First-principles data

At the PBEsol on r²SCAN+rVV10 geometries level, anatase-phase TiO2 with 1 N substituted for O and 1 H inserted interstitially in a cell of 8 formula units (minimum-energy configuration among those tried, stress σ = 0, SG Cm, ideal anatase axes a ≤ b) (remark: not checked against measurements) shows a mean Born effective charge Z*aa of N of -1.30 e, a bb component of the Born effective charge tensor averaged over N sites of -4.81 e, a ⟨Z*cc⟩ of N of -2.64 e, a mean Born effective charge Z*aa of H of 0.53 e, a bb component of the Born effective charge tensor averaged over H sites of 0.25 e and a ⟨Z*cc⟩ of H of 0.37 e.

According to r²SCAN+rVV10, benzotriazole adsorbed on amorphous Al2O3 surface with an OH density of 7.2 nm⁻² (supercell area of 1.11 nm²) (remark: includes a surface proton's move; one patch of a glass that a learned potential made; the slab has a lower form) has a closest N···Al contact, N of the molecule to Al of the surface of 2.05 Å, a closest H···O contact, H of the molecule to O of the surface of 1.77 Å, a max. Δd/d0 of the molecule's N-H bonds on adsorption of 4 % and an adsorbate net charge from Bader analysis of -0.03 e.